DFT results

We ran DFT-r2SCAN on Pd3Cu2Au3 (Immm) and found that its CIELAB lightness L* is 81, its colour parameter a* is 1, its CIELAB b* is 5 and its CIELAB chroma is 5.
When Ca2Ir3ZnGa4 (P-4m2) is calculated with DFT-r2SCAN, the CIELAB lightness L* is 82, the colour parameter a* is 2, the CIELAB b* is 5 and the CIELAB chroma is 6.
When PbAl(OH)2F3 (P-1) is calculated with DFT-HSE06, the calculated direct gap Eg^dir is 6.13 eV, the calculated electronic band gap Eg with SOC included is 5.47 eV and the calculated minimum direct band gap with spin-orbit coupling is 5.67 eV.
We ran DFT-r2SCAN on Hf2ZrMn (P4/mmm) and found that its ε1 at 633 nm is -5.5 and its Im(ε) at 633 nm is 16.